YS2Br2 in P-1; r2SCAN + spin-orbit coupling; valence spin splitting: 0.00 meV; valence spin splitting coefficient α: 0.00 eV Å; conduction spin splitting: 0.00 meV; conduction spin splitting coefficient α: 0.00 eV Å
CsNaB2Br8 in P-3; r2SCAN + spin-orbit coupling; valence spin splitting: 0.00 meV; valence spin splitting coefficient α: 0.00 eV Å; conduction spin splitting: 0.00 meV; conduction spin splitting coefficient α: 0.00 eV Å
β-GeBr4; r2SCAN + spin-orbit coupling; valence spin splitting: 0.00 meV; valence spin splitting coefficient α: 0.00 eV Å; conduction spin splitting: 0.00 meV; conduction spin splitting coefficient α: 0.00 eV Å
Cs5In(P2Se6)2 in P4_2/m; r2SCAN + spin-orbit coupling; valence spin splitting: 0.00 meV; valence spin splitting coefficient α: 0.00 eV Å; conduction spin splitting: 0.00 meV; conduction spin splitting coefficient α: 0.00 eV Å
Li3CaP2 in Immm; r2SCAN + spin-orbit coupling; valence spin splitting: 0.00 meV; valence spin splitting coefficient α: 0.00 eV Å; conduction spin splitting: 0.00 meV; conduction spin splitting coefficient α: 0.00 eV Å
C12H10BiI3N2 in P-1; r2SCAN + spin-orbit coupling; valence spin splitting: 0.00 meV; valence spin splitting coefficient α: 0.00 eV Å; conduction spin splitting: 0.00 meV; conduction spin splitting coefficient α: 0.00 eV Å
Tl2AuInBr6 in P1; r2SCAN + spin-orbit coupling; valence spin splitting: 29 meV; conduction spin splitting: 0.00 meV; conduction spin splitting coefficient α: 0.09 eV Å
Rb2NaVS4 in Fddd; r2SCAN + spin-orbit coupling; valence spin splitting: 0.00 meV; valence spin splitting coefficient α: 0.00 eV Å; conduction spin splitting: 0.00 meV; conduction spin splitting coefficient α: 0.00 eV Å
FrNaBr2 in P4/nmm; r2SCAN + spin-orbit coupling; valence spin splitting: 0.00 meV; valence spin splitting coefficient α: 0.00 eV Å; conduction spin splitting: 0.00 meV; conduction spin splitting coefficient α: 0.00 eV Å
LuCl3 in R-3; r2SCAN + spin-orbit coupling; valence spin splitting: 0.00 meV; valence spin splitting coefficient α: 0.00 eV Å; conduction spin splitting: 0.00 meV; conduction spin splitting coefficient α: 0.00 eV Å
C10H16N4O7Zn in P-1; r2SCAN + spin-orbit coupling; valence spin splitting: 0.00 meV; valence spin splitting coefficient α: 0.00 eV Å; conduction spin splitting: 0.00 meV; conduction spin splitting coefficient α: 0.00 eV Å
Ba2Ca2BiSbSe in I4mm; r2SCAN + spin-orbit coupling; valence spin splitting: 0.00 meV; conduction spin splitting: 0.00 meV